vdW-DF3-opt1 run on Zr₅Ni₂Pt [P-4m2] (remark: doubtful: it includes the strain energy of another functional's geometry) finished: alloy formation enthalpy from the P-4m2 parent compounds Zr₅Pt₃ and Zr₅Ni₃ = -0.737 meV/atom